Simulation summary

WC predicts that Ba2HgAsP (space group Cmc2_1) (remark: doubtful: it includes the strain energy of another functional's geometry) has an excess enthalpy over a mechanical mixture of Cmc21 Ba2HgAs2 and Cmc21 Ba2HgP2 of -6.636 meV/atom.